DFT results

Formula & Case & Functional & Remark & Transition level above valence band of amorphous Al2O3 (+1/0) [eV] \\
\hline
Si on Al's site near the interface of amorphous Al2O3 on amorphous SiO2 & 0.1 Å into the amorphous Al2O3 from interface 2, at a site bonded to 4 O & TASK & one site in one model; a metastable level in HSE06; the same calculation in HSE06 missed its lab check & 5.10 \\